Q: What does optB86b-vdW give for VCu (P4/mmm) (remark: doubtful)?
A: The DOS within ~0.2 eV of E_F is 1.086 states/eV per atom.

Task: estimate the HSE06 hybrid DFT result for NbO-type WN (under biaxial strain of -2% in the (001) plane).
Answer: DOS within ~0.2 eV of E_F 0.199 states/eV per atom, E_strained − E_unstrained 29.90 meV per atom and mean in-plane stress σ_∥ (positive = tensile) -22.11 GPa

Task: estimate the MS0 result for intermetallic La7In (Fm-3m) (uniaxially strained by +4.5% along [110]).
Answer: DOS within ~0.2 eV of E_F 1.260 states/eV per atom, E_strained − E_unstrained 6.667 meV per atom and uniaxial tensile stress (negative in compression) 1.480 GPa

Task: estimate the r2SCAN meta-GGA result for Hf2TaSe3Te3 (P3m1) (-4.5% biaxial strain in the (0001) plane, other dimensions held) (remark: doubtful).
Answer: DOS within ~0.2 eV of E_F 0.407 states/eV per atom